DFT results

Compound  Symmetry  System  Functional  Result  experiment
LiAlAs2O7  C2, #5  -  HSE06  calculated smallest valence-to-conduction band separation at the same k-point 5.73 eV; ρ_calc 4.13 g/cm3; E_hull (compound itself excluded from the hull) 4 meV atom⁻¹  LiAlAs2O7 (monoclinic): density = 4.146 g/cm³ (calculated from lattice parameters, X-ray)
TiVH3  P4/nmm, #129  element: H  PET-OMat, harmonic (on a structure that the potential relaxed and DFT didn't)  lowest Γ-point optical phonon frequency from a machine-learned potential (negative if imaginary) 143 cm-1; highest zone-centre mode wavenumber from an ML force field neglecting LO/TO splitting 1361 cm-1; lowest cell-doubling zone-boundary phonon frequency (MLIP, imaginary modes shown as negative) 57 cm-1; largest imaginary phonon frequency from a machine-learning potential (given as negative, 0 if none) 0 cm-1; highest phonon frequency from a machine-learned interatomic potential 1409 cm-1; mean phonon frequency ⟨ω⟩ (MLIP) 830 cm-1  -
beta-Si3N4  P63/m  -  r2SCAN, of the electrons alone, at long wavelengths  optical index n 2.001; Δn 0.021  refractive index = 2.05 (β, at 589 nm, in the basal plane)
Tl2TiF6  Fm-3m, #225  -  r2SCAN+rVV10  ρ_calc 6.28 g/cm3; E_hull (compound itself excluded from the hull) 31 meV atom⁻¹; cohesive energy 4.65 eV atom⁻¹  -